Calculated properties

Q: What does rev-vdW-DF2 give for CH3CHCH2 on Si-terminated Mo5Si3(110) (remark: this method missed its lab check on binding energies)?
A: The harmonic free energy of adsorption at 10 Pa (200 °C) is -0.05 eV, the harmonic free energy of adsorption at 10 Pa (300 °C) is 0.22 eV and the harmonic free energy of adsorption at 10 Pa (400 °C) is 0.49 eV.

Task: estimate the RPBE//rev-vdW-DF2 result for CH3C(CH3)NH on Al-terminated Ni2Al3(10-11) (remark: the same calculation in rev-vdW-DF2 missed its lab check on binding energies).
Answer: harmonic free energy of adsorption at 10 Pa (200 °C) 0.06 eV, harmonic free energy of adsorption at 10 Pa (300 °C) 0.36 eV and harmonic free energy of adsorption at 10 Pa (400 °C) 0.64 eV

Task: estimate the RPBE//rev-vdW-DF2 result for HCN adsorbed on the ZrAl3(110) surface, D0₂₃ structure, Al-terminated (remark: the same calculation in rev-vdW-DF2 missed its lab check on binding energies).
Answer: harmonic free energy of adsorption at 10 Pa (200 °C) 0.12 eV, harmonic free energy of adsorption at 10 Pa (300 °C) 0.38 eV and harmonic free energy of adsorption at 10 Pa (400 °C) 0.64 eV

Task: estimate the r2SCAN+rVV10//rev-vdW-DF2 result for AlH2Cl adsorbed on θ-CuAl2(101) (Al/Cu-terminated) (remark: the same calculation in rev-vdW-DF2 missed its lab check on binding energies).
Answer: harmonic free energy of adsorption at 10 Pa (200 °C) -0.46 eV, harmonic free energy of adsorption at 10 Pa (300 °C) -0.21 eV and harmonic free energy of adsorption at 10 Pa (400 °C) 0.04 eV

Task: estimate the rev-vdW-DF2 result for PH3 on Al-terminated NiAl(100) (remark: this method missed its lab check on binding energies).
Answer: harmonic free energy of adsorption at 10 Pa (200 °C) 0.24 eV, harmonic free energy of adsorption at 10 Pa (300 °C) 0.45 eV and harmonic free energy of adsorption at 10 Pa (400 °C) 0.67 eV

Q: What does r2SCAN+rVV10//rev-vdW-DF2 give for CH3Cl_ads on rhodium (100) (remark: the same calculation in rev-vdW-DF2 missed its lab check on binding energies)?
A: The harmonic free energy of adsorption at 10 Pa (200 °C) is 0.28 eV, the harmonic free energy of adsorption at 10 Pa (300 °C) is 0.49 eV and the harmonic free energy of adsorption at 10 Pa (400 °C) is 0.70 eV.

Task: estimate the optB88-vdW//rev-vdW-DF2 result for BH2OC(CF3)(CHC(CF3)(O)) on Ir(111) (remark: the same calculation in rev-vdW-DF2 missed its lab check on binding energies; a bond is so stretched that an adsorbate may be little more than its pieces; a lower, chelated state may have been missed; some starts fell apart, so it may be short-lived).
Answer: harmonic free energy of adsorption at 10 Pa (200 °C) -0.77 eV, harmonic free energy of adsorption at 10 Pa (300 °C) -0.46 eV and harmonic free energy of adsorption at 10 Pa (400 °C) -0.15 eV

Task: estimate the rev-vdW-DF2 result for Al(C2H5)2Cl adsorbed on Al/Co-terminated CoAl(110) (remark: this method missed its lab check on binding energies).
Answer: harmonic free energy of adsorption at 10 Pa (300 °C) -0.16 eV and harmonic free energy of adsorption at 10 Pa (400 °C) 0.12 eV

Q: What does rev-vdW-DF2 give for AlClI2 adsorbed on Al/Cu-terminated η2-CuAl(001) (axes b < c < a) (remark: this method missed its lab check on binding energies)?
A: The harmonic free energy of adsorption at 10 Pa (200 °C) is -1.09 eV, the harmonic free energy of adsorption at 10 Pa (300 °C) is -0.82 eV and the harmonic free energy of adsorption at 10 Pa (400 °C) is -0.56 eV.

Task: estimate the rev-vdW-DF2 result for CHCNH2/CoSi2(110) with mixed Co/Si termination (remark: this method missed its lab check on binding energies).
Answer: harmonic free energy of adsorption at 10 Pa (200 °C) -1.49 eV, harmonic free energy of adsorption at 10 Pa (300 °C) -1.20 eV and harmonic free energy of adsorption at 10 Pa (400 °C) -0.91 eV

Q: What does r2SCAN+rVV10//rev-vdW-DF2 give for Al(Me-amd)Cl2 on the Al/Ir-terminated IrAl(110) surface (Me-amd: N,N'-dimethylacetamidinate) (remark: the same calculation in rev-vdW-DF2 missed its lab check on binding energies)?
A: The harmonic free energy of adsorption at 10 Pa (400 °C) is -0.03 eV.

Q: What does rev-vdW-DF2 give for Ni(PF3)4 adsorbed on Si-terminated NiSi2(111) (remark: this method missed its lab check on binding energies)?
A: The harmonic free energy of adsorption at 10 Pa (200 °C) is 0.83 eV, the harmonic free energy of adsorption at 10 Pa (300 °C) is 1.09 eV and the harmonic free energy of adsorption at 10 Pa (400 °C) is 1.35 eV.

Task: estimate the r2SCAN+rVV10//rev-vdW-DF2 result for adsorbed SiCl3N(CH3)2 on Ni–Si-terminated NiSi(010) (lattice constants ordered b < a < c) (remark: the same calculation in rev-vdW-DF2 missed its lab check on binding energies).
Answer: harmonic free energy of adsorption at 10 Pa (200 °C) 0.57 eV, harmonic free energy of adsorption at 10 Pa (300 °C) 0.83 eV and harmonic free energy of adsorption at 10 Pa (400 °C) 1.10 eV